Simulation summary

Formula & Symmetry & Theory & Photon energy at which the absorption coefficient reaches 10 μm⁻¹ [eV] & Optical reflectivity at a wavelength of 589 nm [%] & Refractive index at a wavelength of 589 nm & k (589 nm) & Refractive index at a wavelength of 193 nm & k (193 nm) & observed \\
\hline
LiBSe$_2$ & I$\bar{4}$2d & DSH & 4.981 & 17.57 & 2.443 & 0.000 & 3.148 & 1.578 & - \\
strontium metasilicate (SrSiO$_3$) & Pm$\bar{3}$m & BEEF-vdW & 6.580 & 11.33 & 2.015 & 0.000 & 2.306 & 0.143 & SrSiO3 (monoclinic): refractive index 1.637 (at 589 nm, larger of two listed indices) \\
ZnMg$_2$As$_2$ & P3m1 & EV93 & 1.994 & 41.34 & 4.495 & 0.673 & 0.972 & 2.499 & - \\
3R-copper scandium oxide & - & MS2 & 2.451 & 22.76 & 2.825 & 0.006 & 2.046 & 1.108 & - \\